Mg substitution for W at the (112)[1-10] symmetric tilt GB in C11b-type WSi2, solute concentration at the boundary of 1 atom/0.82 nm² by r²SCAN (remark: not checked against measurements) → E_seg at the most stable segregation site, relative to a substitutional site in bulk WSi2 (negative if bound) -1.27 eV